Simulation summary

Calculations on CsCl-type IrAl(110) roughened by 0.5 monolayer of its own atoms on random lattice sites (mean of 2 samples, 101 Å² surface cell) with PBEsol+SOC + Boltzmann transport (remark: the same calculation in r2SCAN missed its lab check on pure metals; a wider cell would probably scatter more) yield a diffuseness 1 - p of electron scattering (share of drift momentum lost, 0 if specular) of 0.419, an added resistivity times thickness per surface of a thick film (averaged over current directions) of 18.17 μΩ cm nm, an added resistivity times thickness per surface of a thick film (current along [001]) of 16.97 μΩ cm nm and an added resistivity times thickness per surface of a thick film (current along [1-10]) of 19.31 μΩ cm nm.
Calculations on the loss of O⁻ from TiOCl₂ on gas-phase electron attachment to leave neutral TiCl₂ with B2GP-PLYP-D3(BJ)//ωB97X-D3(BJ) (remark: not checked against measurements) yield a thermochemical threshold energy at 0 K of 5.46 eV.
With B3LYP-D4/C-PCM with 12 explicit outer waters, we obtain for the aqueous species Ge(OH)₃(H₂O)₂⁺ (trigonal-bipyramidal geometry, singlet state) a mean bond length from Ge to hydroxide of 1.785 Å, a mean bond length from Ge to water of 1.994 Å, a mean number of hydrogen bonds donated to the outer waters of 7 and a mean number of hydrogen bonds accepted from the outer waters of 4.5.
Calculations on Ge cluster model GeHF₂-GeH₃ undergoing Ge-Ge oxidation by peroxyacetic acid in water (3 extra explicit H2O, [etchant] = 1 M, multistep oxidation pathway) with PBE0-D3(BJ)/SMD//B3LYP-D4 (remark: this method missed its lab check) yield a Gibbs energy of the reactant complex relative to the separated reactants (25 °C) of 23.1 kJ/mol, a Gibbs energy of the intermediate relative to the separated reactants (adduct, 25 °C) of 44.1 kJ/mol, a Gibbs energy of the second transition state relative to the separated reactants (2 Ge-O bonds form, Ge-Ge breaks and O-O breaks, 25 °C) of 96.9 kJ/mol and a Gibbs energy of the product complex relative to the separated reactants (25 °C) of -344.6 kJ/mol.
With r2SCAN on HSE06 geometries, we obtain for a S-vacancy complex (S_Si–V_Si) in silicon (charge +1, spin 1/2, about Cs symmetry, nucleus: Si with 3 Si at 2.34 Å, with the most spin) a net spin on the atom (in its Voronoi cell) of 0.525 electrons.
Calculations on gaseous Zr(NMe2)3 (name: tris(dimethylamido)zirconium) with ωB97M-V//ωB97X-D3(BJ) yield a change in the cation's energy on relaxing from the neutral's geometry of -0.18 eV.
Calculations on polar Pca2₁ ZrO₂ containing Al on 6.25% of cation sites together with compensating O-site vacancies on 1.56% of O sites (biaxially strained (+1%) (111) film, single Zr₃₀Al₂O₆₃ SQS, coherent polarization reversal by exchange of the polar and nonpolar spacer layers) with r2SCAN (remark: not checked against measurements) yield a switching barrier of 25.0 meV per formula unit, an energy of the reversed state relative to the start, with the dopants left in place of 22.9 meV per formula unit and a spontaneous polarization (half the charge switched along c) of 34.4 μC/cm².
With r2SCAN, we obtain for a free-standing wire, 0.87 nm across and running along [100], of gold in No. 225 (14 atoms in one repeat length) (remark: partly reconstructed from the ideal cut) a mean change in bond length on relaxing from the ideal cut of 2.3 % and a largest distance between nuclei across the wire of 7.4 Å.
Calculations on perovskite SrHfO₃ with 1 Mg substituting for Hf and 1 O vacancy per 8 formula units (minimum-energy configuration among those sampled, fully optimized, P1 symmetry, a ≤ b ≤ c in pseudocubic notation) with PBEsol (remark: the same calculation in r2SCAN+rVV10 missed its lab check) yield a soft-mode frequency along a of 243 cm-1, a soft-mode frequency along b of 191 cm-1, a soft-mode frequency along c of 208 cm-1, a soft-mode share of the ionic permittivity along a of 0.11, a soft-mode share of the ionic permittivity along b of 0.14 and a soft-mode share of the ionic permittivity along c of 0.14.
Calculations on electron-impact cracking of TeOF gas to TeF⁺ + O + 2e⁻ with B2GP-PLYP-D3(BJ)//ωB97X-D3(BJ) (remark: not checked against measurements) yield a thermochemical threshold energy at 0 K of 12.96 eV.
With scalar-relativistic MP2, we obtain for the iridium–lead neutral-atom pair in isolation (vs. Ecm, classical scattering on the repulsive part of V(r), lowest state found) (remark: not checked against measurements) a momentum-transfer cross section (at 100 eV) of 6.03 Å² and a momentum-transfer cross section (at 300 eV) of 4.04 Å².
Calculations on HCHO adsorbed on bare NiSi(010), in the setting Pnma, whose b is the shortest axis (coverage 0.89 per nm², intact) with r2SCAN+rVV10 (remark: the thin slab distorts; the surface is metastable, as it has a lower form) yield a shortest bond from adsorbate C to surface Si of 1.96 Å, a shortest bond from adsorbate O to surface Si of 1.66 Å, a largest change in C-O bond length on adsorption of 0.239 Å and a largest change in C-H bond length on adsorption of -0.015 Å.
Calculations on an interstitial H atom (Hᵢ) in zircon-type ZrSiO₄ (lowest-energy configuration for each charge state) with r2SCAN (remark: not checked against measurements) yield a lowest principal value of the elastic dipole (positive if it expands the crystal) (charge +1, Fermi level at the valence band top) of -0.3 eV, a middle principal value of the elastic dipole (positive if it expands the crystal) (charge +1, Fermi level at the valence band top) of 2.2 eV and a highest principal value of the elastic dipole (positive if it expands the crystal) (charge +1, Fermi level at the valence band top) of 5.9 eV.
Calculations on LiAg₂Ge in No. 225 (at the r2SCAN equilibrium geometry) with r2SCAN+SOC yield a mean Fermi velocity of 10.9 ×10⁵ m/s.
Calculations on Zr in place of one Ni atom 4.2 Å below the Al/Ni-terminated NiAl(110) surface with rev-vdW-DF2 (remark: this method missed its lab check on pure metals) yield a substitution energy (Zr taken from solid Zr, Ni returned to ferromagnetic solid Ni) of 2.49 eV.
With r2SCAN, we obtain for tantalum nitride in No. 187 (WC-type, [0001] tension under a constant hydrostatic pressure of 4 GPa, other stress components relaxed, stress and strain relative to the hydrostatic state) (remark: not checked against measurements; approximate; only a few wavevectors were tested) a true stress at the first instability (by a soft phonon) of 92.9 GPa and an engineering tensile strain at the first instability of 15.6 %.
Calculations on the surface reaction MoCl₄_ads → MoCl₃_ads + Cl_ads on single-crystal Mo(110) with harmonic transition-state theory on optB88-vdW//rev-vdW-DF2 (remark: the same calculation in rev-vdW-DF2 missed its lab check on barriers; the barrier may be too low, as DFT didn't follow the whole path; it probably has a faster way to split) yield a log10 of the forward rate constant in s⁻¹ (200 °C) of 10.4, a log10 of the forward rate constant in s⁻¹ (300 °C) of 10.9, a log10 of the forward rate constant in s⁻¹ (400 °C) of 11.2, a log10 of the backward rate constant in s⁻¹ (300 °C, per site at unit coverages) of 13.1 and a log10 of the reaction probability per collision from the gas (300 °C) of 0.0.
With r2SCAN ΔSCF, we obtain for a hydroxyl's O at interstitial H (charge -1; with two electrons trapped on metals) in amorphous In-Ga-O with In:Ga = 1:2 (remark: a learned potential made the glass; without the cell's charged background, about 0.2 eV higher per unit of positive charge; some sites may ionize in a larger cell; most sites include a lasting rearrangement of the glass; most sites are probably less stable than at charge +1) a core-level O 1s binding-energy shift (relative to its element's mean in the defect-free film, mean over 8 sites) of 0.77 eV, a core-level O 1s binding-energy shift (relative to its element's mean in the defect-free film, lowest of 8 sites) of 0.17 eV and a core-level O 1s binding-energy shift (relative to its element's mean in the defect-free film, highest of 8 sites) of 1.68 eV.
Calculations on a 5-layer stack of BN in Ab Ca Ab Bc Ca stacking (stacking sequence read from the bottom up, capital letters denote anions) with optB86b-vdW (remark: not checked against measurements) yield a lattice constant (fixed at the lone layer's) of 2.510 Å, an interlayer binding energy (per interface) of 25.54 meV/Å², an electrostatic potential step (vacuum above minus below) of 291.8 mV and an out-of-plane 2D polarization (positive upward) of 2.584 pC/m.
With LDA, we obtain for w-AlN:B with B at 4.17% of cation sites ((0001) film, εxx = εyy = -2%, single SQS cell (Al₄₆B₂N₄₈)) (remark: not checked against measurements) a lattice constant a of 3.006 Å and a lattice constant c of 4.968 Å.
Calculations on an interstitial Cr atom (Crᵢ) in ordered Hf₀.₅Zr₀.₅O₂ in No. 7 (ordered alloy, at the energy minimum of the migration path) with PBEsol (remark: a rival form or path lies close; the supercell may bias an open shell's anisotropy; not checked against measurements) yield a lowest principal value of the elastic dipole (positive if it expands the crystal) (charge +3, Fermi level at the valence band top) of 13.8 eV, a middle principal value of the elastic dipole (positive if it expands the crystal) (charge +3, Fermi level at the valence band top) of 16.7 eV and a highest principal value of the elastic dipole (positive if it expands the crystal) (charge +3, Fermi level at the valence band top) of 35.5 eV.
Calculations on a substitutional C impurity at the O site (C_O) in β-gallium oxide in No. 12 (charge 0, on the O site with 3 Ga at 1.84 to 1.94 Å, atom: O with 1 C at 1.62 Å and 3 Ga at 1.97 to 2.19 Å, 1.6 Å from the defect) with HSE06 ΔSCF on r2SCAN geometries (remark: such values missed their lab check) yield a core-level O 1s binding-energy shift (relative to the same site in the perfect crystal) of 1.64 eV and a core-level O 1s binding-energy shift (relative to the mean over O's sites in the perfect crystal) of 1.77 eV.
With HSE06 on r2SCAN geometries, we obtain for an O atom (bonded to 3 In; 2.62 Å from the defect) at interstitial H (charge -1; as H on metal; nearest metals In at 1.8 Å, Zn at 2.0 Å, In at 2.2 Å, In at 2.7 Å and Zn at 2.8 Å) in amorphous InGaZnO₄ (a-InGaZnO₄) (remark: such values missed their lab check; a learned potential made the glass; usually not the lowest form at this charge) a quadrupole coupling C_Q of ¹⁷O of 3.88 MHz.
Calculations on layered hexagonal (held flat) GaN with Ca on 4.17% of the cation sites and Hf on 4.17% of the cation sites (stress-free, one quasi-random Ga44Ca2Hf2N48 cell) with PBEsol (remark: not checked against measurements) yield a lattice constant a of 3.356 Å and a lattice constant c of 4.692 Å.
With r2SCAN+rVV10, we obtain for layered hexagonal (held flat) AlN with Ca on 12.5% of the cation sites and Si on 12.5% of the cation sites (stress-free, one quasi-random Al36Ca6Si6N48 cell) an effective coordination number of N of 4.1 and a mean bond length of N of 1.938 Å.
With scalar-relativistic r2SCAN, we obtain for the nickel–gallium neutral-atom pair in isolation (lowest state found, positive when the dipole vector (− to +) points toward Ga) a dipole moment (0.25 Å apart) of -2.98 D, a dipole moment (0.3 Å apart) of -0.63 D, a dipole moment (0.35 Å apart) of 0.12 D, a dipole moment (0.4 Å apart) of 0.41 D, a dipole moment (0.45 Å apart) of 0.56 D and a dipole moment (0.5 Å apart) of 0.71 D.
Calculations on an interstitial F atom (Fᵢ) in tetragonal barium titanate with HSE06 (remark: the perfect host is probably unstable at 0 K; a lower state may be missing; the host's gap is unsure; this method missed its lab check) yield a transition level above valence band (+1/-1) of 2.32 eV and a transition level below conduction band (+1/-1) of 1.05 eV.
With r2SCAN-D4/SMD//B3LYP-D4, we obtain for the aqueous cleavage of the Zn-O bond of Zn(OH)(H2O)2-OSn(OH)3 (a cluster model of an oxide of In, Ga, Zn or Sn, such as IGZO or ITO) by acid hydrolysis with H3O⁺ (hydrolytic pathway, 1 M etchant, 3 added explicit waters) (remark: this method missed its lab check; a structure keeps a stray imaginary mode; the metal has fewer neighbors than in many solids, so may react far more easily than its film; the metal may hold too few waters; ωB97M-V's barriers on metals are below measured ones; forms with a further bridge, which can be much lower, were left out) a Gibbs energy barrier at 25 °C (largest rise from the reactants or any minimum reached first) of 31.2 kJ/mol and a log10 of the Eyring rate per bond in s⁻¹ (25 °C, 1 mol/L of etchant) of 7.3.
With r2SCAN+rVV10, we obtain for the hydroxylated (0001) surface of α-Al₂O₃, carrying 15.3 bridging OH per nm², with 0.7 HF per nm² adsorbed (A = 1.37 nm² per surface cell) (remark: a rebuilt layer, which a real surface needn't reach) a mean Bader charge (added F bonded to 2 Al) of -0.91 e and a mean F-Al bond length (added F bonded to 2 Al) of 1.847 Å.
Calculations on a substitutional O impurity at the C site complexed with a substitutional O impurity at the C site (O_C–O_C) in 4H-silicon carbide (lowest-energy configuration for each charge state) with DD-r2SCAN (remark: not checked against measurements) yield a lowest principal value of the elastic dipole (positive if it expands the crystal) (charge 0) of -7.3 eV, a middle principal value of the elastic dipole (positive if it expands the crystal) (charge 0) of 4.9 eV and a highest principal value of the elastic dipole (positive if it expands the crystal) (charge 0) of 15.9 eV.
With r2SCAN, we obtain for a Zn atom (bonded to 4 O at 1.96 to 2.06 Å) in amorphous In-Ga-Zn oxide (In:Ga:Zn = 1:1:2) (defect-free, quenched sample 3) (remark: such values missed their lab check; a learned potential made the glass) a quadrupole coupling C_Q of ⁶⁷Zn of 11.9 MHz and a field-gradient asymmetry η of 0.83.
With CCSD(T)//ωB97X-D3(BJ), we obtain for the gas-phase dissociation GaMe(nPr) → GaMe + nPr (remark: not checked against measurements) a bond dissociation energy at 0 K of 1.22 eV.